Calculated properties

[hybrid DFT (HSE06)] chalcopyrite MgSnAs2 (I-42d): computed lowest direct bandgap = 1.30 eV
[hybrid DFT (HSE06)] Mg2HgTe3 (P3m1): computed lowest direct bandgap = 1.37 eV, computed band gap including spin-orbit coupling = 1.07 eV